Crystal  System  Method  VBM depth below vacuum [eV]
Bi2S3Sb2SeTe2  ultrathin sheet  r²SCAN  6.04
MnBiSbS4  sheet  GGA-PBEsol  5.39
Ge2PBr  sheet, +1% biaxial strain in its plane  LDA  5.81
MoS2  sheet, -1.2% biaxial strain in its plane  WC  5.91